Relaxed structures from a DFT study of the reaction O-WF5* + H2 → O-WHF4* + HF (co-reactant's ligand exchange; following O-H* + WF6 → O-WF5* + HF; the grafted W is bonded to one O of the surface) on α-cristobalite SiO2(101) with 4.9 single silanols per nm²

They can include metastable forms and reference structures, such as a clean host or a free molecule. Learned potentials proposed many of the starting structures, and made any amorphous part.

A slab (F5H17O64Si32W), relaxed in r2SCAN+rVV10 with the first 40 atoms held:
119
Lattice="12.8567 0 0 -2.0524 12.6918 0 0 0 27.5" pbc="T T F"
H 7.08 2.814 6
H 3.353 5.987 6
H -0.375 9.16 6
H 8.755 12.333 6
H 1.73 0.184 6.474
H 10.859 3.357 6.474
H 7.132 6.53 6.474
H 3.405 9.703 6.474
O 5.86 1.102 7.332
O 2.133 4.275 7.332
O 11.262 7.448 7.332
O 7.535 10.621 7.332
Si 6.589 2.542 7.355
Si 2.862 5.715 7.355
Si -0.866 8.888 7.355
Si 8.264 12.061 7.355
Si 2.254 0.294 7.843
O 9.266 0.518 7.774
Si 11.383 3.467 7.843
O 5.539 3.691 7.774
Si 7.656 6.64 7.843
O 1.812 6.864 7.774
Si 3.929 9.813 7.843
O 10.942 10.037 7.774
O 0 2.816 7.898
O 9.129 5.989 7.898
O 5.402 9.162 7.898
O 1.675 12.335 7.898
Si 5.232 0.017 8.345
O 2.383 1.84 8.29
Si 1.505 3.19 8.345
O 11.512 5.013 8.29
Si 10.634 6.363 8.345
O 7.785 8.186 8.29
Si 6.907 9.536 8.345
O 4.058 11.358 8.29
O 7.806 2.577 8.414
O 4.078 5.75 8.414
O 0.351 8.923 8.414
O 9.48 12.096 8.414
Si 9.109 1.722 8.847
Si 10.775 11.236 8.85
O 10.409 2.678 8.864
Si 5.378 4.892 8.854
O 6.679 5.849 8.863
Si 1.649 8.064 8.855
O 2.952 9.021 8.864
O -0.774 12.188 8.866
O 5.248 0.637 9.837
O 1.538 3.827 9.826
O 10.669 7.016 9.817
O 6.911 10.17 9.831
O 8.944 1.147 10.349
O 10.529 10.657 10.334
O 5.201 4.31 10.35
O 1.454 7.492 10.352
O 0.144 2.127 11.248
O 9.216 5.343 11.209
Si 4.589 0.398 11.288
Si 0.893 3.563 11.277
Si 10.004 6.757 11.257
O 5.498 8.509 11.296
Si 6.289 9.916 11.295
O 1.755 11.676 11.282
O 3.591 1.611 11.641
O -0.147 4.749 11.621
O 8.983 7.955 11.606
O 5.274 11.129 11.662
Si 11.072 10.822 11.849
Si 9.466 1.382 11.864
Si 5.698 4.518 11.88
Si 1.946 7.671 11.886
O -0.318 10.163 11.96
O 10.92 0.744 12.116
O 7.174 3.903 12.107
O 3.42 7.054 12.088
O 9.578 2.944 12.236
O -1.626 12.38 12.247
O 5.811 6.081 12.257
O 2.056 9.231 12.299
O 5.778 0.422 12.397
Si 12.477 1.08 12.377
O 2.055 3.6 12.402
Si 8.714 4.305 12.353
O 11.167 6.758 12.38
Si 4.954 7.443 12.4
O 7.468 9.957 12.397
Si 1.189 10.592 12.35
Si 5.087 12.326 12.713
O 8.397 0.621 12.818
Si 3.378 2.749 12.78
O 4.663 3.728 12.838
Si -0.377 5.89 12.751
O 0.904 6.873 12.833
Si 8.77 9.07 12.765
O 10.055 10.051 12.841
O -0.159 1.738 13.847
O 8.928 4.994 13.814
O 1.293 11.304 13.802
O 5.077 8.073 13.885
H 0.734 1.673 14.213
O 3.033 2.08 14.217
H 9.825 4.939 14.173
O -0.749 5.198 14.177
O 8.427 8.354 14.18
O 4.9 11.681 14.225
H 8.744 7.455 14.32
H 5.957 8.181 14.264
H -0.304 4.378 14.412
H 3.631 1.424 14.592
H 1.56 10.771 14.556
F 5.203 0.232 15.697
F 3.104 10.324 15.703
W 4.433 11.598 15.993
F 5.61 10.232 16.349
F 7.745 0.174 16.435
F 3.91 11.636 17.77
H 2.06 2.793 19.735
H 2.286 2.448 20.35

A slab (F5H17O64Si32W), relaxed in r2SCAN+rVV10 with the first 40 atoms held:
119
Lattice="12.8567 0 0 -2.0524 12.6918 0 0 0 27.5" pbc="T T F"
H 7.08 2.814 6
H 3.353 5.987 6
H -0.375 9.16 6
H 8.755 12.333 6
H 1.73 0.184 6.474
H 10.859 3.357 6.474
H 7.132 6.53 6.474
H 3.405 9.703 6.474
O 5.86 1.102 7.332
O 2.133 4.275 7.332
O 11.262 7.448 7.332
O 7.535 10.621 7.332
Si 6.589 2.542 7.355
Si 2.862 5.715 7.355
Si -0.866 8.888 7.355
Si 8.264 12.061 7.355
Si 2.254 0.294 7.843
O 9.266 0.518 7.774
Si 11.383 3.467 7.843
O 5.539 3.691 7.774
Si 7.656 6.64 7.843
O 1.812 6.864 7.774
Si 3.929 9.813 7.843
O 10.942 10.037 7.774
O 0 2.816 7.898
O 9.129 5.989 7.898
O 5.402 9.162 7.898
O 1.675 12.335 7.898
Si 5.232 0.017 8.345
O 2.383 1.84 8.29
Si 1.505 3.19 8.345
O 11.512 5.013 8.29
Si 10.634 6.363 8.345
O 7.785 8.186 8.29
Si 6.907 9.536 8.345
O 4.058 11.358 8.29
O 7.806 2.577 8.414
O 4.078 5.75 8.414
O 0.351 8.923 8.414
O 9.48 12.096 8.414
Si 9.109 1.722 8.847
Si 10.775 11.236 8.849
O 10.409 2.678 8.864
Si 5.378 4.892 8.854
O 6.679 5.848 8.863
Si 1.649 8.064 8.855
O 2.952 9.02 8.864
O -0.774 12.188 8.866
O 5.251 0.637 9.837
O 1.539 3.829 9.825
O 10.668 7.015 9.817
O 6.914 10.167 9.832
O 8.943 1.148 10.349
O 10.527 10.657 10.333
O 5.198 4.309 10.35
O 1.451 7.496 10.354
O 0.145 2.125 11.242
O 9.211 5.344 11.208
Si 4.592 0.394 11.288
Si 0.891 3.562 11.275
Si 10.001 6.757 11.257
O 5.494 8.51 11.296
Si 6.287 9.916 11.295
O 1.76 11.67 11.278
O 3.59 1.604 11.641
O -0.151 4.746 11.619
O 8.982 7.956 11.605
O 5.275 11.133 11.653
Si 11.067 10.823 11.849
Si 9.462 1.383 11.865
Si 5.692 4.517 11.881
Si 1.94 7.673 11.89
O -0.324 10.162 11.963
O 10.918 0.748 12.118
O 7.169 3.904 12.108
O 3.414 7.056 12.088
O 9.573 2.946 12.238
O -1.63 12.38 12.246
O 5.804 6.08 12.257
O 2.044 9.231 12.31
Si 1.183 10.596 12.348
O 5.775 0.417 12.403
Si 12.475 1.082 12.373
O 2.053 3.599 12.4
Si 8.709 4.306 12.353
O 11.163 6.755 12.381
Si 4.948 7.444 12.4
O 7.462 9.952 12.401
Si 5.087 12.321 12.716
O 8.394 0.621 12.819
Si 3.374 2.744 12.777
O 4.658 3.724 12.838
Si -0.381 5.885 12.75
O 0.898 6.869 12.834
Si 8.768 9.068 12.766
O 10.048 10.054 12.842
O -0.156 1.745 13.842
O 8.923 4.997 13.813
O 1.29 11.342 13.784
O 5.068 8.073 13.885
H 0.743 1.694 14.195
O 3.025 2.07 14.213
H 9.819 4.943 14.173
O -0.75 5.188 14.174
O 8.436 8.348 14.182
O 4.908 11.657 14.217
H 8.734 7.441 14.309
H 5.942 8.191 14.273
H -0.324 4.353 14.391
H 3.581 1.358 14.546
H 1.342 10.81 14.583
F 3.165 10.072 15.511
F 3.115 12.656 15.83
W 4.438 11.348 15.96
F 5.688 10.01 16.157
H 0.124 10.602 16.482
F 5.641 12.602 16.57
H 0.752 10.286 16.723
F 3.914 11.124 17.723

A slab (F5H17O64Si32W), relaxed in r2SCAN+rVV10 with the first 40 atoms held:
119
Lattice="12.8567 0 0 -2.0524 12.6918 0 0 0 27.5" pbc="T T F"
H 7.08 2.814 6
H 3.353 5.987 6
H -0.375 9.16 6
H 8.755 12.333 6
H 1.73 0.184 6.474
H 10.859 3.357 6.474
H 7.132 6.53 6.474
H 3.405 9.703 6.474
O 5.86 1.102 7.332
O 2.133 4.275 7.332
O 11.262 7.448 7.332
O 7.535 10.621 7.332
Si 6.589 2.542 7.355
Si 2.862 5.715 7.355
Si -0.866 8.888 7.355
Si 8.264 12.061 7.355
Si 2.254 0.294 7.843
O 9.266 0.518 7.774
Si 11.383 3.467 7.843
O 5.539 3.691 7.774
Si 7.656 6.64 7.843
O 1.812 6.864 7.774
Si 3.929 9.813 7.843
O 10.942 10.037 7.774
O 0 2.816 7.898
O 9.129 5.989 7.898
O 5.402 9.162 7.898
O 1.675 12.335 7.898
Si 5.232 0.017 8.345
O 2.383 1.84 8.29
Si 1.505 3.19 8.345
O 11.512 5.013 8.29
Si 10.634 6.363 8.345
O 7.785 8.186 8.29
Si 6.907 9.536 8.345
O 4.058 11.358 8.29
O 7.806 2.577 8.414
O 4.078 5.75 8.414
O 0.351 8.923 8.414
O 9.48 12.096 8.414
Si 9.109 1.722 8.847
Si 10.775 11.236 8.85
O 10.409 2.678 8.864
Si 5.378 4.892 8.854
O 6.679 5.849 8.863
Si 1.649 8.064 8.855
O 2.952 9.021 8.864
O -0.774 12.188 8.866
O 5.248 0.636 9.838
O 1.54 3.828 9.825
O 10.669 7.015 9.817
O 6.913 10.167 9.832
O 8.943 1.148 10.349
O 10.529 10.659 10.335
O 5.2 4.311 10.351
O 1.452 7.492 10.352
O 0.146 2.125 11.242
O 9.212 5.344 11.209
Si 4.589 0.395 11.289
Si 0.892 3.562 11.274
Si 10.002 6.757 11.258
O 5.493 8.511 11.296
Si 6.288 9.916 11.295
O 1.754 11.674 11.282
O 3.591 1.608 11.645
O -0.151 4.746 11.616
O 8.983 7.956 11.606
O 5.275 11.132 11.653
Si 9.463 1.383 11.864
Si 5.695 4.519 11.881
Si 1.942 7.669 11.887
Si 11.07 10.824 11.851
O -0.321 10.165 11.965
O 10.919 0.747 12.115
O 7.171 3.904 12.108
O 3.416 7.052 12.088
O 9.574 2.946 12.237
O 5.808 6.082 12.258
O 2.051 9.228 12.302
O -1.629 12.382 12.25
O 5.776 0.418 12.4
Si 12.476 1.083 12.374
O 2.053 3.599 12.401
Si 8.711 4.307 12.353
O 11.165 6.754 12.381
Si 4.949 7.444 12.4
O 7.463 9.954 12.4
Si 1.187 10.592 12.352
Si -0.38 5.884 12.749
Si 5.087 12.323 12.712
O 8.395 0.622 12.818
Si 3.375 2.749 12.78
O 4.659 3.729 12.838
O 0.9 6.868 12.832
Si 8.769 9.069 12.766
O 10.05 10.054 12.842
O -0.159 1.75 13.842
O 8.926 4.996 13.814
O 1.296 11.306 13.803
O 5.067 8.075 13.886
H 0.734 1.683 14.206
O 3.029 2.081 14.219
H 9.823 4.943 14.172
O -0.747 5.184 14.172
O 8.432 8.351 14.182
O 4.906 11.664 14.217
H 8.738 7.447 14.314
H 5.943 8.19 14.271
H -0.328 4.343 14.381
H 3.612 1.405 14.58
H 1.559 10.769 14.557
F 3.12 10.241 15.647
F 5.229 0.142 15.767
W 4.459 11.494 15.984
F 5.639 10.109 16.249
F 7.78 0.042 16.476
F 3.959 11.439 17.766
H 5.766 8.972 19.04
H 5.875 9.598 19.422

A slab (F5H17O64Si32W), relaxed in r2SCAN+rVV10 with the first 40 atoms held:
119
Lattice="12.8567 0 0 -2.0524 12.6918 0 0 0 27.5" pbc="T T F"
H 7.08 2.814 6
H 3.353 5.987 6
H -0.375 9.16 6
H 8.755 12.333 6
H 1.73 0.184 6.474
H 10.859 3.357 6.474
H 7.132 6.53 6.474
H 3.405 9.703 6.474
O 5.86 1.102 7.332
O 2.133 4.275 7.332
O 11.262 7.448 7.332
O 7.535 10.621 7.332
Si 6.589 2.542 7.355
Si 2.862 5.715 7.355
Si -0.866 8.888 7.355
Si 8.264 12.061 7.355
Si 2.254 0.294 7.843
O 9.266 0.518 7.774
Si 11.383 3.467 7.843
O 5.539 3.691 7.774
Si 7.656 6.64 7.843
O 1.812 6.864 7.774
Si 3.929 9.813 7.843
O 10.942 10.037 7.774
O 0 2.816 7.898
O 9.129 5.989 7.898
O 5.402 9.162 7.898
O 1.675 12.335 7.898
Si 5.232 0.017 8.345
O 2.383 1.84 8.29
Si 1.505 3.19 8.345
O 11.512 5.013 8.29
Si 10.634 6.363 8.345
O 7.785 8.186 8.29
Si 6.907 9.536 8.345
O 4.058 11.358 8.29
O 7.806 2.577 8.414
O 4.078 5.75 8.414
O 0.351 8.923 8.414
O 9.48 12.096 8.414
Si 9.109 1.722 8.847
Si 10.775 11.236 8.849
O 10.409 2.678 8.864
Si 5.378 4.892 8.854
O 6.679 5.849 8.863
Si 1.649 8.064 8.854
O 2.952 9.021 8.864
O -0.774 12.188 8.866
O 5.248 0.638 9.836
O 1.538 3.826 9.827
O 10.667 7.016 9.817
O 6.91 10.172 9.83
O 8.946 1.145 10.348
O 10.529 10.654 10.333
O 5.202 4.309 10.35
O 1.456 7.491 10.352
O 9.221 5.34 11.211
Si 4.591 0.398 11.289
O 0.146 2.127 11.253
Si 0.895 3.562 11.28
Si 10.006 6.756 11.26
O 5.501 8.508 11.293
Si 6.29 9.916 11.294
O 1.76 11.675 11.284
O 3.593 1.61 11.647
O -0.144 4.749 11.625
O 8.984 7.95 11.615
O 5.275 11.126 11.666
Si 11.077 10.819 11.846
Si 9.469 1.38 11.862
Si 5.702 4.517 11.879
Si 1.951 7.67 11.885
O -0.313 10.16 11.954
O 10.923 0.739 12.117
O 7.177 3.901 12.104
O 3.425 7.051 12.087
O 9.582 2.941 12.235
O -1.621 12.377 12.242
O 5.817 6.08 12.255
O 2.062 9.23 12.298
Si 1.193 10.59 12.349
O 5.782 0.424 12.396
Si 12.48 1.075 12.377
O 2.058 3.6 12.404
Si 8.718 4.301 12.353
O 11.171 6.758 12.381
Si 4.958 7.442 12.398
O 7.472 9.956 12.392
Si 5.09 12.325 12.715
O 8.401 0.62 12.818
Si 3.381 2.751 12.784
O 4.667 3.728 12.839
Si -0.373 5.891 12.753
O 0.909 6.873 12.834
Si 8.773 9.072 12.767
O 10.062 10.047 12.839
O 8.93 4.986 13.816
O 1.292 11.298 13.802
O -0.158 1.726 13.851
O 5.083 8.073 13.883
H 0.734 1.659 14.218
O 3.038 2.086 14.223
H 9.827 4.932 14.175
O -0.745 5.205 14.181
O 8.426 8.367 14.188
O 4.899 11.688 14.229
H 8.756 7.476 14.341
H 5.963 8.183 14.26
H -0.286 4.397 14.43
H 3.643 1.441 14.605
H 1.56 10.766 14.557
H 8.113 11.94 14.813
H 8.123 11.304 15.198
F 5.187 0.256 15.672
F 3.104 10.35 15.723
W 4.426 11.636 15.997
F 7.723 0.231 16.421
F 5.61 10.285 16.383
F 3.895 11.7 17.77

A slab (F4H16O64Si32W), relaxed in r2SCAN+rVV10 with the first 40 atoms held:
117
Lattice="12.8567 0 0 -2.0524 12.6918 0 0 0 27.5" pbc="T T F"
H 7.08 2.814 6
H 3.353 5.987 6
H -0.375 9.16 6
H 8.755 12.333 6
H 1.73 0.184 6.474
H 10.859 3.357 6.474
H 7.132 6.53 6.474
H 3.405 9.703 6.474
O 5.86 1.102 7.332
O 2.133 4.275 7.332
O 11.262 7.448 7.332
O 7.535 10.621 7.332
Si 6.589 2.542 7.355
Si 2.862 5.715 7.355
Si -0.866 8.888 7.355
Si 8.264 12.061 7.355
Si 2.254 0.294 7.843
O 9.266 0.518 7.774
Si 11.383 3.467 7.843
O 5.539 3.691 7.774
Si 7.656 6.64 7.843
O 1.812 6.864 7.774
Si 3.929 9.813 7.843
O 10.942 10.037 7.774
O 0 2.816 7.898
O 9.129 5.989 7.898
O 5.402 9.162 7.898
O 1.675 12.335 7.898
Si 5.232 0.017 8.345
O 2.383 1.84 8.29
Si 1.505 3.19 8.345
O 11.512 5.013 8.29
Si 10.634 6.363 8.345
O 7.785 8.186 8.29
Si 6.907 9.536 8.345
O 4.058 11.358 8.29
O 7.806 2.577 8.414
O 4.078 5.75 8.414
O 0.351 8.923 8.414
O 9.48 12.096 8.414
Si 9.106 1.72 8.854
O 10.408 2.675 8.864
Si 5.378 4.895 8.857
O 6.681 5.848 8.863
Si 1.653 8.064 8.857
O 2.951 9.024 8.862
Si 10.774 11.237 8.852
O -0.776 12.188 8.864
O 5.256 0.643 9.834
O 1.511 3.827 9.828
O 10.665 7.011 9.817
O 6.937 10.177 9.818
O 10.516 10.668 10.339
O 8.919 1.16 10.36
O 5.187 4.362 10.373
O 1.506 7.475 10.357
O 9.163 5.379 11.225
Si 9.96 6.791 11.244
Si 6.239 9.968 11.245
O 1.606 11.789 11.238
Si 4.547 0.446 11.268
O 0.04 2.205 11.278
Si 0.836 3.617 11.276
O 5.408 8.576 11.252
O 8.946 8.014 11.531
O 5.238 11.205 11.514
O 3.611 1.72 11.578
O -0.161 4.848 11.597
Si 9.371 1.396 11.899
Si 5.634 4.596 11.915
Si 1.905 7.77 11.903
Si 10.996 10.873 11.871
O -0.399 10.233 12.053
O 10.834 0.792 12.183
O 7.104 3.996 12.183
O 1.991 9.356 12.167
O -1.719 12.439 12.239
O 9.466 2.964 12.264
O 5.738 6.168 12.289
O 3.374 7.205 12.277
Si 1.119 10.698 12.338
O 5.693 0.384 12.42
Si 12.392 1.142 12.404
O 1.996 3.644 12.403
Si 8.66 4.355 12.385
O 11.101 6.811 12.388
Si 4.93 7.554 12.418
O 7.382 9.973 12.384
Si -0.417 5.972 12.741
Si 8.697 9.091 12.719
Si 5.012 12.278 12.696
O 8.294 0.616 12.832
Si 3.33 2.798 12.755
O 0.831 6.996 12.831
O 9.957 10.095 12.842
O 4.576 3.825 12.864
O 8.919 5.058 13.833
O 1.294 11.42 13.779
O -0.21 1.786 13.874
O 5.318 8.268 13.866
O 2.988 2.035 14.149
H 6.27 8.215 14.089
O 8.317 8.284 14.081
O 4.845 11.403 14.075
H 0.697 1.741 14.207
H 9.823 5.003 14.174
O -0.773 5.258 14.16
H 8.691 7.404 14.211
H 3.396 1.178 14.316
H -0.303 4.455 14.403
H 1.693 10.942 14.517
F 3.058 9.269 14.663
F 6.434 9.982 15.434
W 4.577 10.131 15.399
F 3.119 11.19 15.988
F 4.577 8.683 16.546
H 5.006 10.948 16.801

A slab (F4H16O64Si32W), relaxed in r2SCAN+rVV10 with the first 40 atoms held:
117
Lattice="12.8567 0 0 -2.0524 12.6918 0 0 0 27.5" pbc="T T F"
H 7.08 2.814 6
H 3.353 5.987 6
H -0.375 9.16 6
H 8.755 12.333 6
H 1.73 0.184 6.474
H 10.859 3.357 6.474
H 7.132 6.53 6.474
H 3.405 9.703 6.474
O 5.86 1.102 7.332
O 2.133 4.275 7.332
O 11.262 7.448 7.332
O 7.535 10.621 7.332
Si 6.589 2.542 7.355
Si 2.862 5.715 7.355
Si -0.866 8.888 7.355
Si 8.264 12.061 7.355
Si 2.254 0.294 7.843
O 9.266 0.518 7.774
Si 11.383 3.467 7.843
O 5.539 3.691 7.774
Si 7.656 6.64 7.843
O 1.812 6.864 7.774
Si 3.929 9.813 7.843
O 10.942 10.037 7.774
O 0 2.816 7.898
O 9.129 5.989 7.898
O 5.402 9.162 7.898
O 1.675 12.335 7.898
Si 5.232 0.017 8.345
O 2.383 1.84 8.29
Si 1.505 3.19 8.345
O 11.512 5.013 8.29
Si 10.634 6.363 8.345
O 7.785 8.186 8.29
Si 6.907 9.536 8.345
O 4.058 11.358 8.29
O 7.806 2.577 8.414
O 4.078 5.75 8.414
O 0.351 8.923 8.414
O 9.48 12.096 8.414
Si 9.105 1.718 8.855
O 10.408 2.673 8.864
Si 5.378 4.89 8.851
O 6.678 5.849 8.863
Si 1.652 8.065 8.855
O 2.951 9.025 8.863
Si 10.78 11.239 8.851
O -0.774 12.193 8.865
O 5.24 0.685 9.807
O 1.524 3.82 9.832
O 10.658 7.009 9.821
O 6.899 10.186 9.824
O 5.196 4.282 10.335
O 8.918 1.144 10.357
O 1.481 7.5 10.36
O 10.585 10.669 10.35
Si 4.573 0.459 11.248
O 9.214 5.346 11.243
O 1.742 11.727 11.245
O 0.067 2.175 11.268
Si 0.859 3.59 11.28
Si 9.992 6.767 11.266
O 5.479 8.534 11.281
Si 6.261 9.947 11.286
O 3.552 1.654 11.597
O -0.142 4.812 11.613
O 8.976 7.976 11.6
O 5.238 11.15 11.65
Si 9.411 1.358 11.888
Si 5.689 4.516 11.862
Si 1.965 7.707 11.896
Si 11.073 10.869 11.881
O 10.873 0.727 12.129
O 7.157 3.899 12.113
O 3.429 7.092 12.149
O -0.304 10.26 12.101
O 5.814 6.086 12.183
O 5.763 0.498 12.337
O 9.54 2.922 12.256
O 2.081 9.284 12.255
Si 1.24 10.643 12.341
O -1.648 12.434 12.27
Si 12.415 1.116 12.392
O 2.01 3.598 12.418
Si 8.697 4.296 12.373
O 11.157 6.796 12.387
Si 4.984 7.454 12.396
O 7.451 9.985 12.378
Si 8.752 9.1 12.748
Si 5.01 12.326 12.729
Si 3.356 2.771 12.765
O 4.634 3.756 12.826
Si -0.375 5.944 12.753
O 0.897 6.939 12.836
O 10.038 10.081 12.838
O 8.354 0.586 12.85
O 8.906 4.974 13.838
O 1.539 11.292 13.829
O -0.242 1.769 13.868
O 5.218 8.037 13.881
H 1.069 12.107 14.047
H 0.644 1.724 14.246
O 3.051 2.047 14.185
H 9.799 4.917 14.204
O -0.738 5.251 14.178
H 6.126 8.143 14.191
O 8.391 8.392 14.165
O 4.639 11.648 14.178
H 8.781 7.533 14.359
H -0.244 4.472 14.451
H 3.791 1.662 14.683
F 3.188 9.605 15.109
F 4.977 0.463 15.225
W 3.506 11.345 15.612
H 4.84 10.526 16.228
F 1.913 11.144 16.536
F 4.094 12.251 17.122

A slab (F4H16O64Si32W), relaxed in r2SCAN+rVV10 with the first 40 atoms held:
117
Lattice="12.8567 0 0 -2.0524 12.6918 0 0 0 27.5" pbc="T T F"
H 7.08 2.814 6
H 3.353 5.987 6
H -0.375 9.16 6
H 8.755 12.333 6
H 1.73 0.184 6.474
H 10.859 3.357 6.474
H 7.132 6.53 6.474
H 3.405 9.703 6.474
O 5.86 1.102 7.332
O 2.133 4.275 7.332
O 11.262 7.448 7.332
O 7.535 10.621 7.332
Si 6.589 2.542 7.355
Si 2.862 5.715 7.355
Si -0.866 8.888 7.355
Si 8.264 12.061 7.355
Si 2.254 0.294 7.843
O 9.266 0.518 7.774
Si 11.383 3.467 7.843
O 5.539 3.691 7.774
Si 7.656 6.64 7.843
O 1.812 6.864 7.774
Si 3.929 9.813 7.843
O 10.942 10.037 7.774
O 0 2.816 7.898
O 9.129 5.989 7.898
O 5.402 9.162 7.898
O 1.675 12.335 7.898
Si 5.232 0.017 8.345
O 2.383 1.84 8.29
Si 1.505 3.19 8.345
O 11.512 5.013 8.29
Si 10.634 6.363 8.345
O 7.785 8.186 8.29
Si 6.907 9.536 8.345
O 4.058 11.358 8.29
O 7.806 2.577 8.414
O 4.078 5.75 8.414
O 0.351 8.923 8.414
O 9.48 12.096 8.414
Si 9.109 1.722 8.847
Si 10.775 11.236 8.849
O 10.409 2.677 8.864
Si 5.378 4.892 8.854
O 6.679 5.849 8.863
Si 1.65 8.065 8.855
O 2.953 9.021 8.864
O -0.774 12.187 8.866
O 5.247 0.641 9.834
O 1.539 3.826 9.828
O 10.667 7.015 9.817
O 6.913 10.173 9.829
O 8.945 1.144 10.349
O 10.523 10.652 10.33
O 5.203 4.31 10.351
O 1.459 7.497 10.355
O 9.216 5.343 11.213
Si 4.589 0.4 11.286
O 0.143 2.129 11.252
Si 0.895 3.563 11.281
Si 10.003 6.757 11.259
O 5.499 8.512 11.292
Si 6.289 9.92 11.291
O 1.76 11.674 11.276
O 3.59 1.61 11.644
O -0.142 4.753 11.624
O 8.982 7.955 11.61
O 5.272 11.132 11.654
Si 11.072 10.818 11.842
Si 9.468 1.379 11.863
Si 5.698 4.518 11.881
Si 1.948 7.679 11.891
O -0.319 10.157 11.947
O 10.922 0.742 12.118
O 7.174 3.905 12.112
O 3.422 7.065 12.101
O 9.577 2.942 12.233
O -1.624 12.376 12.235
O 5.809 6.082 12.256
O 2.054 9.238 12.308
Si 1.183 10.598 12.346
O 5.782 0.429 12.39
Si 12.48 1.075 12.376
O 2.056 3.597 12.407
Si 8.715 4.303 12.356
O 11.167 6.759 12.381
Si 4.959 7.448 12.4
O 7.468 9.963 12.393
Si 5.089 12.329 12.706
O 8.401 0.617 12.821
Si 3.38 2.747 12.786
O 4.662 3.729 12.838
Si -0.375 5.894 12.752
O 0.905 6.878 12.835
Si 8.768 9.074 12.764
O 10.056 10.05 12.84
O 8.935 4.983 13.819
O 1.272 11.334 13.783
O -0.152 1.72 13.851
O 5.102 8.084 13.884
H 0.744 1.659 14.209
O 3.042 2.078 14.224
H 9.835 4.934 14.171
O -0.749 5.209 14.181
H 5.993 8.184 14.242
O 8.41 8.365 14.18
O 4.884 11.656 14.208
H 8.758 7.483 14.346
H -0.275 4.415 14.443
H 3.642 1.423 14.6
H 1.452 10.833 14.584
F 5.104 0.185 15.614
F 2.794 10.437 15.935
W 4.335 11.54 15.941
H 7.256 0.278 16.265
F 5.734 10.403 16.273
F 4.129 11.646 17.78

A slab (F4H16O64Si32W), relaxed in r2SCAN+rVV10 with the first 40 atoms held:
117
Lattice="12.8567 0 0 -2.0524 12.6918 0 0 0 27.5" pbc="T T F"
H 7.08 2.814 6
H 3.353 5.987 6
H -0.375 9.16 6
H 8.755 12.333 6
H 1.73 0.184 6.474
H 10.859 3.357 6.474
H 7.132 6.53 6.474
H 3.405 9.703 6.474
O 5.86 1.102 7.332
O 2.133 4.275 7.332
O 11.262 7.448 7.332
O 7.535 10.621 7.332
Si 6.589 2.542 7.355
Si 2.862 5.715 7.355
Si -0.866 8.888 7.355
Si 8.264 12.061 7.355
Si 2.254 0.294 7.843
O 9.266 0.518 7.774
Si 11.383 3.467 7.843
O 5.539 3.691 7.774
Si 7.656 6.64 7.843
O 1.812 6.864 7.774
Si 3.929 9.813 7.843
O 10.942 10.037 7.774
O 0 2.816 7.898
O 9.129 5.989 7.898
O 5.402 9.162 7.898
O 1.675 12.335 7.898
Si 5.232 0.017 8.345
O 2.383 1.84 8.29
Si 1.505 3.19 8.345
O 11.512 5.013 8.29
Si 10.634 6.363 8.345
O 7.785 8.186 8.29
Si 6.907 9.536 8.345
O 4.058 11.358 8.29
O 7.806 2.577 8.414
O 4.078 5.75 8.414
O 0.351 8.923 8.414
O 9.48 12.096 8.414
Si 9.107 1.72 8.854
O 10.408 2.675 8.864
Si 5.378 4.895 8.857
O 6.681 5.848 8.863
Si 1.653 8.064 8.857
O 2.951 9.025 8.862
Si 10.774 11.237 8.851
O -0.776 12.188 8.864
O 5.257 0.643 9.834
O 1.509 3.826 9.829
O 10.664 7.011 9.817
O 6.936 10.178 9.818
O 10.517 10.664 10.337
O 8.92 1.158 10.359
O 5.188 4.36 10.373
O 1.506 7.477 10.357
O 9.163 5.379 11.226
Si 9.96 6.791 11.244
Si 6.241 9.967 11.247
O 1.607 11.789 11.237
Si 4.548 0.447 11.267
O 0.04 2.207 11.283
Si 0.836 3.619 11.278
O 5.411 8.575 11.253
O 8.946 8.014 11.532
O 5.238 11.204 11.518
O 3.611 1.72 11.577
O -0.159 4.851 11.601
Si 9.374 1.395 11.898
Si 5.637 4.593 11.914
Si 1.908 7.772 11.903
Si 10.998 10.871 11.869
O -0.396 10.231 12.05
O 10.835 0.788 12.182
O 7.107 3.993 12.182
O 1.996 9.357 12.17
O -1.716 12.438 12.232
O 9.47 2.963 12.261
O 5.741 6.165 12.287
O 3.376 7.203 12.275
Si 1.121 10.697 12.338
O 5.694 0.386 12.419
Si 12.394 1.138 12.405
O 1.998 3.644 12.405
Si 8.662 4.353 12.385
O 11.101 6.812 12.388
Si 4.933 7.551 12.418
O 7.384 9.974 12.384
Si -0.415 5.977 12.743
Si 8.699 9.092 12.72
Si 5.013 12.28 12.696
O 8.295 0.617 12.831
Si 3.332 2.797 12.755
O 0.834 7 12.832
O 9.96 10.095 12.841
O 4.579 3.823 12.864
O 8.922 5.053 13.833
O 1.295 11.421 13.777
O -0.21 1.772 13.879
O 5.316 8.261 13.867
O 2.991 2.033 14.148
H 6.267 8.211 14.093
O 8.321 8.288 14.084
O 4.843 11.411 14.079
H 0.698 1.732 14.208
H 9.825 4.996 14.175
O -0.773 5.271 14.165
H 8.699 7.41 14.218
H 3.397 1.175 14.313
H -0.277 4.493 14.435
H 1.686 10.941 14.517
F 3.058 9.282 14.678
F 6.431 9.99 15.439
W 4.575 10.149 15.41
F 3.117 11.207 15.998
F 4.579 8.703 16.56
H 5.009 10.974 16.807
